Computed values

r2SCAN+rVV10 predicts that a-C$_{55}$B$_{35}$Si$_{10}$ (2.907 g/cc) (remark: a learned potential made the glass; this method failed its lab check; its conductivities tend to be low) has a Allen-Feldman thermal conductivity (100 K) of 0.451 W/(m K), a Allen-Feldman thermal conductivity (150 K) of 0.820 W/(m K), a Allen-Feldman thermal conductivity (200 K) of 1.16 W/(m K), a Allen-Feldman thermal conductivity (250 K) of 1.44 W/(m K), a Allen-Feldman thermal conductivity (400 K) of 1.99 W/(m K) and a Allen-Feldman thermal conductivity (500 K) of 2.19 W/(m K).

r2SCAN+rVV10 predicts that a-(SiO$_{2}$)$_{0.701}$(Li$_{2}$O)$_{0.195}$(Al$_{2}$O$_{3}$)$_{0.104}$ (remark: a learned potential made the glass; this method failed its lab check; its conductivities tend to be low) has a Allen-Feldman thermal conductivity (100 K) of 0.477 W/(m K), a Allen-Feldman thermal conductivity (150 K) of 0.685 W/(m K), a Allen-Feldman thermal conductivity (200 K) of 0.832 W/(m K), a Allen-Feldman thermal conductivity (250 K) of 0.938 W/(m K), a Allen-Feldman thermal conductivity (400 K) of 1.12 W/(m K) and a Allen-Feldman thermal conductivity (500 K) of 1.18 W/(m K).